formula  space group  case  method  remark  result
B11 AgTi  P4/nmm  -  PBEsol  doubtful  mean carrier speed at the Fermi energy 2.431 10⁵ m/s
Cd2LaPt  Cmcm  -  r2SCAN  -  volume 23 Å3/atom
Zn8Pt  I4/mmm  keeping the PtPd8 lattice  LDA  -  DOS near EF (about ±0.2 eV) 0.318 states/eV per atom
Ag4Ni2PtCo  I4mm  -  PBEsol  without LO-TO splitting  highest optical phonon frequency at Γ 227 cm^-1
A15 V3Pt  Pm-3n  +1% biaxial strain in the (001) plane  MEAM (force field)  -  strain-induced change in total energy 2.667 meV per atom; average in-plane stress (σxx + σyy)/2 (tensile > 0) 3.004 GPa
K2TiFCl4  P4/mmm  -  HSE06  -  largest local spin magnetic moment μ_spin 0.883 Bohr magnetons
Cu2Sn2Te3  P21/c  -  PBEsol  -  DOS near EF (about ±0.4 eV) 0.288 states/eV per atom
Cs3AsS4  I-43m  -  PBEsol  -  volume 35 Å3/atom